Simulation summary

Formula	Symmetry	System	Method	Remark	E_site at d = 0.3 Å from the fault center (cation-face side, hexagonal layer) [eV]	Relative energy of the site in a hexagonally stacked layer 2.2 Å from the fault centre towards the anion-terminated face [eV]	Segregation energy in a cubic-stacked layer 2.8 Å from the fault centre towards the cation face [eV]
SiC	F4̄3m, No. 216	Hf_Si at the ISF on the (111) plane, charge 0, relative to its site in the bulk	HSE06 on r²SCAN geometries (VASP)	not checked against measurements	-0.212	-0.012	-0.214